- CH₃I* on Mo(111): detailed balance with unit sticking on rev-vdW-DF2 (remark: this method missed its lab check on binding energies) log10 of the rate constant for desorption in s⁻¹ at 200 °C 3.2, log10 of the rate constant for desorption in s⁻¹ at 300 °C 5.2, log10 of the rate constant for desorption in s⁻¹ at 400 °C 6.5
- MoOI₃* on Si-terminated t-MoSi₂(112): detailed balance with unit sticking on rev-vdW-DF2 (remark: this method missed its lab check on binding energies; some starts fell apart, so it may be short-lived) log10 of the rate constant for desorption in s⁻¹ at 200 °C -22.8, log10 of the rate constant for desorption in s⁻¹ at 300 °C -15.5, log10 of the rate constant for desorption in s⁻¹ at 400 °C -10.3
- chd adsorbed on Ru(10-11), chd: 1,3-cyclohexadiene: detailed balance with unit sticking on r2SCAN+rVV10//rev-vdW-DF2 (remark: the same calculation in rev-vdW-DF2 missed its lab check on binding energies; some starts fell apart, so it may be short-lived) log10 of the rate constant for desorption in s⁻¹ at 200 °C -15.7, log10 of the rate constant for desorption in s⁻¹ at 300 °C -9.7, log10 of the rate constant for desorption in s⁻¹ at 400 °C -5.5
- cyclo[CH2CH2CH2CHCH] adsorbed on Si-terminated NiSi2(111): detailed balance with unit sticking on r2SCAN+rVV10//rev-vdW-DF2 (remark: the same calculation in rev-vdW-DF2 missed its lab check on binding energies) log10 of the rate constant for desorption in s⁻¹ at 200 °C 4.3, log10 of the rate constant for desorption in s⁻¹ at 300 °C 6.7, log10 of the rate constant for desorption in s⁻¹ at 400 °C 8.4
- CH2NH adsorbed on Si-terminated C54-TiSi2(111): detailed balance with unit sticking on rev-vdW-DF2 (remark: this method missed its lab check on binding energies) log10 of the rate constant for desorption in s⁻¹ at 200 °C -0.3, log10 of the rate constant for desorption in s⁻¹ at 300 °C 2.9, log10 of the rate constant for desorption in s⁻¹ at 400 °C 5.0
- AlH3 adsorbed on Ni(111): detailed balance with unit sticking on r2SCAN+rVV10//rev-vdW-DF2 (remark: the same calculation in rev-vdW-DF2 missed its lab check on binding energies) log10 of the rate constant for desorption in s⁻¹ at 200 °C -12.9, log10 of the rate constant for desorption in s⁻¹ at 300 °C -7.8, log10 of the rate constant for desorption in s⁻¹ at 400 °C -4.3
- Ir(EtCp)(CO)2 adsorbed on Ir(111): detailed balance with unit sticking on r2SCAN+rVV10//rev-vdW-DF2 (remark: the same calculation in rev-vdW-DF2 missed its lab check on binding energies) log10 of the rate constant for desorption in s⁻¹ at 200 °C -25.5, log10 of the rate constant for desorption in s⁻¹ at 300 °C -17.7, log10 of the rate constant for desorption in s⁻¹ at 400 °C -12.2
- adsorbed SiHF₃ on Si-terminated NbSi₂(10-12): detailed balance with unit sticking on optB88-vdW//rev-vdW-DF2 (remark: the same calculation in rev-vdW-DF2 missed its lab check on binding energies; some starts fell apart, so it may be short-lived) log10 of the rate constant for desorption in s⁻¹ at 200 °C 12.4, log10 of the rate constant for desorption in s⁻¹ at 300 °C 12.7, log10 of the rate constant for desorption in s⁻¹ at 400 °C 13.0
- PH3 adsorbed on Ni/Si-terminated NiSi(111): detailed balance with unit sticking on optB88-vdW//rev-vdW-DF2 (remark: the same calculation in rev-vdW-DF2 missed its lab check on binding energies) log10 of the rate constant for desorption in s⁻¹ at 200 °C 8.5, log10 of the rate constant for desorption in s⁻¹ at 300 °C 9.7, log10 of the rate constant for desorption in s⁻¹ at 400 °C 10.6
- CH₃C(CH₃)NC(CH₃)O* on Cu(111): detailed balance with unit sticking on optB88-vdW//rev-vdW-DF2 (remark: the same calculation in rev-vdW-DF2 missed its lab check on binding energies) log10 of the rate constant for desorption in s⁻¹ at 200 °C 10.7, log10 of the rate constant for desorption in s⁻¹ at 300 °C 12.3, log10 of the rate constant for desorption in s⁻¹ at 400 °C 13.3
- AlCp adsorbed on Al-terminated γ-TiAl(110): detailed balance with unit sticking on rev-vdW-DF2 (remark: this method missed its lab check on binding energies) log10 of the rate constant for desorption in s⁻¹ at 200 °C -4.6, log10 of the rate constant for desorption in s⁻¹ at 300 °C -1.1, log10 of the rate constant for desorption in s⁻¹ at 400 °C 1.4
- adsorbed C₂H₄ on Si-terminated CoSi₂(111): detailed balance with unit sticking on rev-vdW-DF2 (remark: this method missed its lab check on binding energies) log10 of the rate constant for desorption in s⁻¹ at 200 °C 9.4, log10 of the rate constant for desorption in s⁻¹ at 300 °C 10.7, log10 of the rate constant for desorption in s⁻¹ at 400 °C 11.6